When silver in an interstitial position in monoclinic hafnium oxide (spin-polarized, total moment 1 μB at charge state 0 and 0 μB at charge state -1) is calculated with r²SCAN (remark: one charge is never the lowest (negative U); the host also self-traps holes; such energies were too low in their lab check), the vertical photoluminescence energy for hole capture at charge -1 is 2.43 eV.

When K on Ga's site in wurtzite GaN in P63mc (net spin 1 μB at charge -1 and 0 μB at charge -2) is calculated with DD-r²SCAN (remark: such values missed their lab check), the vertical emission energy for radiative capture of an electron by the defect in charge state -1 is 1.06 eV, the vertical optical ionization energy, electron to the conduction band, initial charge state -2 is 2.47 eV, the vertical photoluminescence energy for hole capture at charge -2 is 1.22 eV and the vertical absorption energy for exciting a valence band electron to the defect at charge -1 is 2.63 eV.

When a substitutional rhodium impurity in α-germanium (spin-polarized, total moment 1 μB at charge state 0 and 0 μB at charge state -1) is calculated with HISS (remark: such values missed their lab check), the vertical emission energy for radiative capture of an electron by the defect in charge state 0 is 0.29 eV, the vertical optical ionization energy, electron to the conduction band, initial charge state -1 is 0.69 eV, the vertical photoluminescence energy for hole capture at charge -1 is 0.37 eV and the vertical absorption energy for exciting a valence band electron to the defect at charge 0 is 0.77 eV.

When silicon-site boron in low quartz (silica) (total spin moment of 2 μB in the +1 charge state and 1 μB in the 0 charge state, with a metastable structure in the 0 charge state) is calculated with HISS (remark: the same atoms are lower as another defect; such values missed their lab check), the vertical emission energy for radiative capture of an electron by the defect in charge state +1 is 6.27 eV and the vertical absorption energy for exciting a valence band electron to the defect at charge +1 is 2.70 eV.